Computed values

Calculations on interstitial H next to interstitial O in InGaZnO4 (P2/m) (with its cations ordered, net spin 1 μB at charge +2 and 0 μB at charge +1, in a metastable form at charge +1) with DD-r2SCAN (remark: the pair isn't bound at some charges; one vibration describes it poorly; such values missed their lab check) yield an effective phonon energy (charge +2, along the +2/+1 configuration coordinate) of 43 meV, a Huang Rhys factor (charge +1, from the geometry of charge +2) of 35, an effective phonon energy (charge +1, along the +2/+1 configuration coordinate) of 44 meV and an emission width at 0 K (electron capture at charge +2) of 0.47 eV.